Crystal; Symmetry; lab value; Theory; Remark; Formation energy per atom [eV/atom]
HfAg3NaS4; P-43m; -; GGA-PBEsol; -; -0.77
BiGa2Ir4Nb4Sb; I-4; -; GGA-PBEsol; -; -0.44
ZnI2; P-3m1; formation enthalpy -208 kJ/mol (CdI2 type); DFT-LDA; -; -0.80
La3AsO6; R-3; -; SCAN+rVV10; -; -3.10
ordered HgSe0.5Te0.5; I-42d; -; vdW-DF-cx; doubtful: it includes the strain energy of another functional's geometry; -0.09
Al3ZnTi2; Cmmm; -; GGA-PBEsol; -; -0.41
Ge5SnS5Te; P3m1; -; GGA-PBEsol; -; -0.20
InGaSe2; P21/m; -; r2SCAN meta-GGA; -; -0.53
InTiSc2O; P4/mmm; -; GGA-PBEsol; -; -1.45
BAs; Fm-3m; -; MS-PBEl; -; 0.87
SnIn2GeSe4; P2/m; -; mBEEF; doubtful: it includes the strain energy of another functional's geometry; -0.25
Ga2Sc4N; I4/mmm; -; rVV10; doubtful: it includes the strain energy of another functional's geometry; -0.88
Bi3AuPt; P21/m; -; GAM; doubtful: it relaxed to a cell whose proportions differ from the given one's by over 8%; -0.10
NbW3GeSi7; P4mm; -; GGA-PBEsol; -; -0.44
MgSeO; P213; -; DFT-LDA; doubtful: it includes the strain energy of another functional's geometry; -1.46
CuIrY2C; P4/mmm; -; r2SCAN+SOC; -; -0.57